Computed values

stannite SnZnAg2S4, Fe incorporated on the Sn sublattice, 1/4 substitution; DFT (PBEsol); net spin magnetisation per cell 4 Bohr magnetons; maximum site-projected spin moment 3.087 Bohr magnetons
tetragonal PtCs2Cl4 in P4/mmm, no. 123, neutral Cs vacancy defect, supercell size: 28 atoms; r²SCAN+rVV10; net spin magnetisation per cell 1 Bohr magnetons; maximum site-projected spin moment 0.142 Bohr magnetons
orthorhombic MnUO4 in Imma, no. 74, Cu incorporated on the Mn sublattice, 1/4 substitution; r2SCAN meta-GGA (remark: doubtful: the moment doesn't fit the electron count, so bands are partly filled on this k-mesh); net spin magnetisation per cell 15.06 Bohr magnetons; maximum site-projected spin moment 4.291 Bohr magnetons
orthorhombic MoWS3Se in Imm2, no. 44, neutral Mo vacancy defect (site 2 of 2), supercell size: 24 atoms; rVV10; net spin magnetisation per cell 1.969 Bohr magnetons; maximum site-projected spin moment 0.237 Bohr magnetons
CdZn2O3 in Pm, N substituting for O (site 4 of 6), 8.33% N; PBEsol+SOC; net spin magnetisation per cell 0.997 Bohr magnetons; maximum site-projected spin moment 0.407 Bohr magnetons; maximum absolute m_orb over all atomic sites 0.007 Bohr magnetons
scheelite-type VLuO4 in I41/a, no. 88, Sr incorporated on the vanadium sublattice, 1/8 substitution; DFT (PBEsol); net spin magnetisation per cell 3 Bohr magnetons; maximum site-projected spin moment 0.424 Bohr magnetons
rhombohedral Al3Sc5N8 in R-3m, no. 166, C incorporated on the N sublattice (site 3 of 4), 4.17% C doping; r2SCAN meta-GGA (remark: doubtful: the moment doesn't fit the electron count, so bands are partly filled on this k-mesh); net spin magnetisation per cell 0.625 Bohr magnetons; maximum site-projected spin moment 0.274 Bohr magnetons
rhombohedral AlRbC2O6 in R-3, no. 148, neutral Rb vacancy defect, supercell size: 40 atoms; r2SCAN meta-GGA; net spin magnetisation per cell 1 Bohr magnetons; maximum site-projected spin moment 0.049 Bohr magnetons
monoclinic wolframite NbScO4, K incorporated on the Sc sublattice, 1/8 substitution; r²SCAN+rVV10; net spin magnetisation per cell 2 Bohr magnetons; maximum site-projected spin moment 0.500 Bohr magnetons
monoclinic ZrMgGe2O7 in C2, no. 5, neutral native O interstitial, supercell size: 33 atoms; TASK; net spin magnetisation per cell 2 Bohr magnetons; maximum site-projected spin moment 1.268 Bohr magnetons
InGaZnO4 in R3m, Nb substituting for In, 1 in 4; WC (remark: doubtful: the moment doesn't fit the electron count, so bands are partly filled on this k-mesh); net spin magnetisation per cell 1.313 Bohr magnetons; maximum site-projected spin moment 1.006 Bohr magnetons
PbFCl-type CaHCl in P4/nmm, Se substituting for Cl, 1 in 16; AM05; net spin magnetisation per cell 1 Bohr magnetons; maximum site-projected spin moment 0.600 Bohr magnetons
trigonal Mo3NbSe4Te4 in P3m1, no. 156, Fe incorporated on the Mo sublattice (next to 6 Te), 8.33% Fe doping; rVV10 (remark: doubtful: the cells may differ in a second way, such as a distortion that only some of them made, so their differences needn't come from the stated change); net spin magnetisation per cell 1.262 Bohr magnetons
orthorhombic RuY3O7 in C2221, no. 20, Lu incorporated on the Y sublattice (6-fold site), 1/12 substitution; DFT (PBEsol) (remark: not the ground state); net spin magnetisation per cell 12 Bohr magnetons; maximum site-projected spin moment 1.641 Bohr magnetons
orthorhombic Cu2K4AsSb in Amm2, no. 38, C incorporated on the As sublattice, 1/4 substitution; DFT (PBEsol); net spin magnetisation per cell 1 Bohr magnetons; maximum site-projected spin moment 0.239 Bohr magnetons
gamma-Ta2Ba4O9 in P63/m, no. 176, H incorporated on the O sublattice (5-fold site), 1/18 substitution; r2SCAN meta-GGA; net spin magnetisation per cell 1 Bohr magnetons; maximum site-projected spin moment 0.148 Bohr magnetons